Computed values

Q: What does DFT-r2SCAN give for a neutral Sn-site vacancy in AgCu2Sn (Cmcm, #63) (32-atom supercell, referenced to the pure elements) (remark: doubtful: it includes the strain energy of another functional's geometry)?
A: The defect formation energy is 0.88 eV.

Q: What does PBE+D3(BJ) give for a neutral S-site vacancy (site 2 of 3) in Mo2S3Se (P3m1, #156) (24-atom supercell, referenced to the pure elements)?
A: The defect formation energy is 3.42 eV.